Formula	Space group	Method	Result
PdFe<sub>3</sub>Hf<sub>4</sub>	Pmmm, #47	r²SCAN	Hf–Fe nearest-neighbor distance 2.66 Å; Hf–Pd nearest-neighbor distance 2.78 Å
bcc Nb	-	r²SCAN	Nb–Nb nearest-neighbor distance 2.86 Å